compound; symmetry; case; lab value; theory; remark; result
trigonal VReS3Se; #156; -; -; r2SCAN+D3(BJ); -; atomic volume 17.4 Å^3/atom
trigonal Cu2PbSrAs2; #164; -; -; HSE12; -; "elastic stiffness constant C44 35.21 GPa; Poisson's ratio (Hill) 0.252; polycrystalline longitudinal sound velocity 4.003 km s⁻¹; transverse elastic wave velocity in the polycrystal 2.305 km s⁻¹; θ_D from elastic constants 271.8 K"
rhombohedral graphite (C); -; +2.25% shear strain between [1-100] and [11-20]; unstrained C (diamond, Fd-3m): highest zone-centre phonon 1332 cm⁻¹ (single crystal, T2g, Raman); r2SCAN+rVV10; without LO-TO splitting; maximum zone-center phonon frequency (no LO-TO splitting) 1607 1/cm
orthorhombic NiRhSr; #74; -; -; HISS; -; atomic volume 17.5 Å^3/atom
trigonal InCu4Au; #156; -; -; OFR2; -; E_f 0.17 eV/atom
trigonal Al4AsSb3; #156; -; -; DFT-HSE06; -; calculated smallest direct gap 0.926 eV
B3 BeTe; -; -; -; rSCAN; -; atomic volume 22.6 Å^3/atom
rhombohedral Pb5S3Se2; #166; -1.5% uniaxial strain along [0001]; -; DFT-HSE06; -; calculated electronic band gap 0.68 eV